When Mo5O14Cl2 (space group Cm) is calculated with r2SCAN+rVV10, the shear modulus is 31.8 GPa and the E-modulus is 74.9 GPa.